[PBEsol ΔSCF on HSE06 geometries] nitrided 4H-SiC/SiO2 stack with (0001) and (000-1) interfaces, Si atom (bonded to 4 O at 1.59 to 1.66 Å; 2.4 Å from the defect's centre; 3.1 Å into the amorphous SiO2 from the interface at the C face (000-1) of 4H-SiC) at an O vacancy (charge +1; spin moment 1 μB; 5.4 Å into the amorphous SiO2 from the interface at the C face (000-1) of 4H-SiC) in a stack (remark: atoms' shifts narrowly missed their lab check; one small model of the interface; the mean of any spin-split line; the carrier is trapped on other atoms nearby; the frozen core made Si's shifts 12% too large in test molecules): core-level Si 2p binding-energy shift (relative to the same atom without the defect) = 0.06 eV
[PBEsol ΔSCF on HSE06 geometries] atomistic model 3 of SiO2 on the (001) surface of silicon, Si atom (bonded to 1 N at 1.71 Å and 3 Si at 2.30 to 2.39 Å; bonded to the added N; 0.8 Å into the Si from the interface) at a Si dangling bond (backed by three Si, a centre of the Pb family) with added NH2 (charge 0; 0.1 Å into the amorphous SiO2 from the interface) in a stack (remark: atoms' shifts narrowly missed their lab check; one small model of the interface; the frozen core made Si's shifts 12% too large in test molecules): core-level Si 2p binding-energy shift (relative to the mean line inside the Si without the defect) = 0.21 eV, initial-state part of the Si 2p shift (relative to the mean line inside the Si without the defect) = -0.18 eV, final-state (screening) part of the Si 2p shift (relative to the mean line inside the Si without the defect) = 0.39 eV
[HSE06 ΔSCF] Si4O5N2-on-silicon system with (001) substrate orientation, Si atom (bonded to 2 O at 1.62 to 1.66 Å and 1 N at 1.73 Å; 1.4 Å from the defect's centre; 4.9 Å into the amorphous Si4O5N2 from the other interface) at an O vacancy (charge 0; 4.7 Å into the amorphous Si4O5N2 from the interface) in a stack (remark: atoms' shifts narrowly missed their lab check; one small model of the interface; the frozen core made Si's shifts 12% too large in test molecules; includes this model's interface dipole): core-level Si 2p binding-energy shift (relative to the mean line inside the Si without the defect) = 3.27 eV